Compound; Symmetry; Method; Bare plasma frequency ωpl [eV]; RMS Fermi velocity [×10⁵ m/s]; ρ0λ product [×10⁻¹⁶ Ω m²]; Lowest Drude plasma frequency [eV]; max. plasma freq. [eV]; Best-axis ρλ [×10⁻¹⁶ Ω m²]
monoclinic MnV₁₀; C2/m, monoclinic; r2SCAN; 3.31; 2.10; 10.6; 3.08; 3.46; 9.52
Mg3Ga4Ge2; P-62m; r2SCAN; 5.70; 8.37; 13.6; 5.65; 5.73; 13.1
hexagonal BiC₂GeTi₄; P6̄m2, hexagonal; r2SCAN; 4.94; 4.95; 10.7; 2.24; 5.84; 7.80
ScZrTi; Cmcm; r2SCAN; 2.79; 2.53; 17.2; 1.36; 3.58; 10.9